Pd at the fcc Rh Σ5 (210)[001] symmetric tilt GB, solute on the Rh site 1.8 Å away from the interface plane, boundary area of 0.81 nm² per solute atom | r²SCAN (remark: this method missed its lab check) | segregation energy relative to a substitutional site in bulk Rh (negative = favorable segregation): -0.19 eV